DFT results

indium(III) phosphide (InP), Li substitutional on In (Li_In), net charge -2 e by HSE06 (partly with r²SCAN force constants) + T-matrix (remark: not checked against measurements; the defect's scattering is probably a little low; a charged defect's resonance can depend on the cell's size; the change in the bonds probably reaches beyond the atoms calculated) -> lowest resonant phonon-scattering frequency (sharp or broad, from the scattering phase shifts) 3.1 THz
reaction Mo(PhEt)2* → Mo(PhEt)* + PhEt* on Mo(110) precovered with 1.1 PhEt per nm², 1.75 nm² cell, PhEt: ethylbenzene by rev-vdW-DF2 (remark: this method missed its lab check on clean surfaces' barriers; any barrier to entering the layer is left out; only an estimate, as no saddle converged) -> energy of the transition state relative to the gas-phase reactant -0.71 eV
diffusion of the pair of substitutional Cu and a vacancy on Si sites along the (114)[1-10] symmetric tilt grain boundary in C11b WSi2 by RPBE (remark: not checked against measurements) -> segregation energy from the same defect in bulk WSi2 (negative if bound) -2.59 eV
hydroxylated monoclinic HfO2(-111), with 2.3 terminal OH and 2.3 bridging OH per nm², W atom (bonded to 4 N, and to O of the surface) of intact adsorbed W(NtBu)2(NMe2)2, coverage 0.57 per nm² by r²SCAN ΔSCF on r²SCAN+rVV10 geometries (remark: not checked against measurements; at best metastable, as a reacted form is lower; less sure for a transition metal in a compound) -> core-level W 4f7/2 binding-energy shift (relative to W bonded to 4 N in gaseous W(NtBu)2(NMe2)2) 0.35 eV, initial-state part of the W 4f7/2 shift (relative to W bonded to 4 N in gaseous W(NtBu)2(NMe2)2) 1.25 eV, final-state (screening) part of the W 4f7/2 shift (relative to W bonded to 4 N in gaseous W(NtBu)2(NMe2)2) -0.90 eV
NH2 adsorbed on bare GaP(110), coverage 0.80 per nm², intact by r²SCAN+rVV10 -> shortest bond from adsorbate N to surface Ga 1.84 Å, largest change in N-H bond length on adsorption -0.016 Å
zinc(II) oxide (ZnO), Li–Ag complex (Li_i–Ag_Zn), charge +1, spin 1/2, about Cs symmetry, nucleus: Li with 3 O at 1.83 to 1.95 Å, 5 Zn at 2.42 to 2.59 Å and 1 Ag at 2.60 Å, part of the defect, 2.6 Å from the atom with the most spin by PBEsol on HSE06 geometries -> isotropic ⁷Li hyperfine coupling a -1.15 MHz, axial ⁷Li hyperfine coupling b (A∥ = a + 2b) -0.55 MHz, quadrupole coupling eQVzz/h of ⁷Li -0.28 MHz, net spin on the atom (in its Voronoi cell) -0.002 electrons
amorphous In-Ga-Zn oxide (In:Ga:Zn = 1:1:4), O atom (bonded to 1 In, 1 Ga and 2 Zn; 3.42 Å from the defect) at interstitial H (charge +1; as a hydroxyl; nearest metals Zn at 2.3 Å, Ga at 2.4 Å, Zn at 2.5 Å, Ga at 2.6 Å and Zn at 3.1 Å) by LAK on r²SCAN geometries (remark: such values missed their lab check; a learned potential made the glass; includes a lasting rearrangement of the glass) -> quadrupole coupling C_Q of ¹⁷O -3.24 MHz
gas-phase oxidative addition of H2S to RhCl(CO)2 to form RhH(SH)Cl(CO)2 by ωB97X-D3(BJ) -> activation entropy at 298 K and 1 bar (from separated reactants, singlet path) -157.9 J/(mol K), zero-point contribution to the activation enthalpy (from separated reactants, singlet path) 3.7 kJ/mol
niobium trialuminide (NbAl3) (I4/mmm), Fe dissolved, Δμi ≤ 0 and vacancy E_f ≥ 0 as the only bounds on the rich limits, no limits from other compounds by DFT (r2SCAN) (remark: this method missed its lab check) -> equilibrium activation energy of diffusion by Al vacancies, from its most stable site (Nb-rich) 3.10 eV, equilibrium activation energy of diffusion by Al vacancies, from its most stable site (Al-rich) 5.14 eV
amorphous gallium-zinc oxide (2:1 Ga:Zn), O atom (neighbours Ga at 1.80 Å (which has 4 O), Ga at 1.85 Å (3 O), Zn at 1.92 Å (4 O); 2.8 Å from the defect) at an O vacancy holding one H (charge -1; as H on metal; the missing O was bonded to 3 Ga; nearest metals Ga at 1.6 Å, Ga at 1.7 Å, Ga at 2.2 Å, Zn at 3.3 Å and Ga at 3.5 Å) by DFT (r2SCAN) (remark: not checked against measurements; a learned potential made the glass; metals trap two of the electrons; without the cell's charged background, about 0.2 eV higher per unit of positive charge; with the core hole its sign may differ) -> initial-state O 1s binding-energy shift (relative to its element's mean in the defect-free film) -0.64 eV, initial-state O 1s binding-energy shift (relative to the same atom without the defect) -0.49 eV
reaction Cu(dmap)2* → Cu(CH3N(CH3)CH2CH(CH2)O)(dmap)* + H* on Al-terminated θ-CuAl2(001) precovered with 3.8 CH3 per nm², 1.83 nm² cell, dmap: 1-dimethylamino-2-propoxide by r²SCAN+rVV10//rev-vdW-DF2 (remark: the same calculation in rev-vdW-DF2 missed its lab check on clean surfaces' barriers; the surface itself rearranges; the layer rearranges into a higher form than its reference, and a lower one may exist; a pose with a barely broken bond is lower; an adsorbed state may be short-lived; the search may have missed a lower arrangement of the layer) -> activation barrier from the adsorbed reactant 1.52 eV
amorphous gallium-zinc oxide (1:1 Ga:Zn), O vacancy holding one H (charge 0; as H on metal; the missing O was bonded to 2 Ga and 1 Zn; nearest metals Ga at 1.8 Å, Ga at 1.8 Å, Ga at 3.5 Å, Zn at 3.6 Å and Zn at 3.6 Å) by LAK on r²SCAN geometries (remark: not checked against measurements; a learned potential made the glass; this form is never the stable one in HSE06) -> standard deviation of the whole ESR pattern from In, Ga and H hyperfine splittings 181.2 mT, standard deviation of the whole ESR pattern from In, Ga and H hyperfine splittings (without the nucleus that adds most) 7.1 mT, participation ratio of the spin (as a share of a cell of about 160 atoms) 0.024
clean Si(001)-(2×1) under +3.0% biaxial strain, reaction In (adatom) + Si (top layer) → In (top layer) + Si (adatom) (an adatom's exchange into the top layer), 2.51 nm² supercell by transition-state theory on RPBE//r²SCAN+rVV10 (remark: not checked against measurements; a bare dimer is flat rather than buckled in some state; a structure isn't fully relaxed; its electronic state is in doubt; on this stretched face a flat dimer may be lower) -> log10 of the rate constant of crossing the barrier in s⁻¹ (400 °C) -1.7, log10 of the rate constant of crossing the barrier in s⁻¹ (600 °C) 1.6, log10 of the rate constant of crossing the barrier in s⁻¹ (800 °C) 3.7, log10 of the rate constant of crossing the barrier in s⁻¹ (1000 °C) 5.1
bare Ta(110), surface Ta atom (bonded to H and 10 Ta, and to Si of the adsorbate; 0.1 Å above the adsorbate-free surface's top heavy atom; one of 4 alike) beside the adsorbed product of the step Si2H6 → SiH3* + SiH3*, coverage 0.81 per nm² by r²SCAN on r²SCAN+rVV10 geometries (remark: the product may have lower forms) -> Bader charge of Ta (ground state) 0.25 e, Bader charge of Ta (with the core hole, counting its charge) -0.51 e, range of the initial-state Ta 4f7/2 shifts over the like atoms (highest less lowest) 0.06 eV
single tungsten atom on the (110) face of rhodium by DFT (PBEsol) (remark: the same calculation in r2SCAN+rVV10 missed its lab check on metal adatoms; one such structure, met by chance) -> adsorption energy from the free atom, once it has entered or rearranged the surface -9.203 eV
aluminum arsenide (AlAs), P at an interstitial site (P_i), q = -1, n_def = 1 × 10²⁰ cm⁻³, no scattering by free carriers by PBEsol (partly with r²SCAN force constants) + T-matrix and Boltzmann transport (remark: the same calculation in r2SCAN missed its lab check on dopants that give free carriers; the defect's scattering is probably a little low; from a small supercell, whose images affect the defect strongly) -> mean phonon-defect scattering rate from the force-constant change alone (0.5 THz) 0.10 ns⁻¹, mean phonon-defect scattering rate from the force-constant change alone (1 THz) 2.5 ns⁻¹, mean phonon-defect scattering rate from the force-constant change alone (1.5 THz) 29 ns⁻¹, mean phonon-defect scattering rate from the force-constant change alone (2 THz) 100 ns⁻¹, mean phonon-defect scattering rate from the force-constant change alone (3 THz) 86 ns⁻¹, mean phonon-defect scattering rate from the force-constant change alone (4 THz) 82 ns⁻¹
amorphous gallium-zinc oxide (1:2 Ga:Zn), metal atom (of those within 4 Å) whose 1s level changes most at an O vacancy (charge +2) by DFT (r2SCAN) (remark: such values missed their lab check; a learned potential made the glass; most sites include a lasting rearrangement of the glass) -> size of the quadrupole coupling C_Q of ⁶⁷Zn (mean over 25 sites where that is Zn) 40.2 MHz, size of the quadrupole coupling C_Q of ⁶⁷Zn (lowest of 25 sites where that is Zn) 8.2 MHz, size of the quadrupole coupling C_Q of ⁶⁷Zn (highest of 25 sites where that is Zn) 58.4 MHz, scatter (1σ) of the size of the quadrupole coupling C_Q of ⁶⁷Zn (over 25 sites where that is Zn) 15.1 MHz, size of the quadrupole coupling C_Q of ⁶⁷Zn (mean over the 14 sites where it's bonded to 3 O) 50.8 MHz, size of the quadrupole coupling C_Q of ⁶⁷Zn (mean over the 11 sites where it's bonded to 4 O) 26.6 MHz
4H-silicon carbide, C–Cl complex (C_i–Cl_C), at the h site of C, total magnetic moment 0 μ_B for q = +1 and 1 μ_B for q = 0, metastable configuration for q = +1 by DD-r²SCAN (remark: it has rearranged away from the named sites; such values missed their lab check) -> vertical emission energy if radiative (electron capture at charge +1) 0.57 eV, vertical photoionization energy (electron release from charge 0) 1.63 eV, vertical emission energy if radiative (hole capture at charge 0) 1.87 eV, vertical photoionization energy (hole release from charge +1) 2.93 eV
ZnSe (F-43m) at 6.25% I occupancy of the Se site (1.4×10²¹ I atoms per cm³), neutral dopants in a periodic supercell, undoped r2SCAN lattice parameters, without SOC by DFT (r2SCAN) (remark: the same calculation in HSE06 missed its lab check) -> calculated change in the band gap on doping (between the host-like band edges) 0.047 eV
hexagonal La2O3 (P-3m1), Al on La's site next to a vacancy of O, charge -1, spin 1/2, on the O site with 4 La at a mean 2.39 Å, about Cs symmetry, nucleus: Al with 3 O at 1.84 to 1.86 Å, part of the defect, 3.93 Å from the atom with the most spin by hybrid DFT (HSE06) (remark: the isotropic part lacks core polarization) -> principal ²⁷Al hyperfine value (smallest in size) 3.51 MHz, principal ²⁷Al hyperfine value (middle in size) 4.27 MHz, principal ²⁷Al hyperfine value (largest in size) 6.14 MHz
rupture of the Si–H bond in SiH(OH)2-H on reaction with F⁻ in aqueous medium, 3 additional explicit H₂O, etchant at 1 mol L⁻¹, associative reaction path by LC-ωPBE-D3(BJ)/SMD//B3LYP-D4 (remark: this method missed its lab check) -> Gibbs energy barrier at 25 °C (largest rise from the reactants or any minimum reached first) 85.4 kJ/mol, log10 of the Eyring rate per bond in s⁻¹ (25 °C, 1 mol/L of etchant) -2.2
amorphous In-Ga-Zn oxide (In:Ga:Zn = 5:1:3), O atom (bonded to 3 In; 2.87 Å from the defect) at an O vacancy holding one H (charge +1; as H on metal; the missing O was bonded to 2 In and 2 Zn; nearest metals In at 1.9 Å, Zn at 2.0 Å, Zn at 2.4 Å, In at 2.6 Å and Ga at 3.5 Å) by HSE06 on r²SCAN geometries (remark: such values missed their lab check; a learned potential made the glass) -> quadrupole coupling C_Q of ¹⁷O 5.28 MHz
AlAs(110) surface without adsorbates, neutral Cd atom on Al's site, 1.36 nm² supercell by HSE06-D3(BJ)//r²SCAN+rVV10 (remark: r2SCAN+rVV10 missed its lab check; its electronic state is in doubt) -> segregation energy from the sixth atomic layer to the top atomic layer (negative if favourable) -1.00 eV, segregation energy from the sixth atomic layer to the second atomic layer (negative if favourable) -0.25 eV, segregation energy from the sixth atomic layer to the third atomic layer (negative if favourable) -0.10 eV, segregation energy from the sixth atomic layer to the fourth atomic layer (negative if favourable) -0.02 eV
clean Al(111) single-crystal surface, ordered monolayer of the phosphonic acid C11H23O3P (R-PO(OH)2 → RPO3H* + ½ H2, R = undec-10-enyl), molecules packed at 4.15 per nm², 2 to a cell by rev-vdW-DF2 (remark: not checked against measurements) -> work function of the uncoated surface 4.23 eV